{"compound": "InGaZnO₄ (amorphous, low density, 4.75 g/cm³)", "system": "O atom (of a hydroxyl; neighbours Zn at 1.96 Å (which has 4 O), Zn at 2.02 Å (4 O), In at 2.52 Å (5 O); H at 0.963 Å; 0.96 Å from the defect) at interstitial H (charge +1; as a hydroxyl; nearest metals Zn at 2.6 Å, Zn at 2.6 Å and In at 3.1 Å)", "method": "r2SCAN meta-GGA", "remark": "such values missed their lab check; a learned potential made the glass", "C_Q(¹⁷O) [MHz]": -6.59, "quadrupole asymmetry parameter η": 0.56}
{"compound": "cleavage of free SiHClBr⁺ into SiHBr and Cl with the charge retained on the Cl fragment", "method": "ωB97M-V//ωB97X-D3(BJ)", "remark": "not checked against measurements", "dissociation energy at 0 K [eV]": 8.61}
{"compound": "net ALD reaction MoBr₄(g) + 8 SiH₂I₂(g) → MoSi₂(s) + 8 H₂(g) + 2 SiBr₂(g) + 4 SiI₄(g)", "method": "r²SCAN+rVV10//rev-vdW-DF2", "remark": "this method missed its lab check, putting depositions too far uphill", "electronic energy of reaction [eV]": -0.29, "Gibbs reaction energy at 200 °C, all gases at 1 bar each [eV]": -2.57, "Gibbs reaction energy at 300 °C, all gases at 1 bar each [eV]": -2.98, "Gibbs reaction energy at 400 °C, all gases at 1 bar each [eV]": -3.40}
{"compound": "gas-phase reaction TeH(nPr) → TeH + nPr", "method": "a collision-limit estimate on ωB97M(2)//PBE0-D3(BJ)", "remark": "not checked against measurements; spin-orbit coupling is treated only roughly", "upper limit of log10 k∞ (k∞ in s⁻¹) at 200 °C": -6.4, "upper limit of log10 k∞ (k∞ in s⁻¹) at 300 °C": -2.1, "upper limit of log10 k∞ (k∞ in s⁻¹) at 400 °C": 0.8}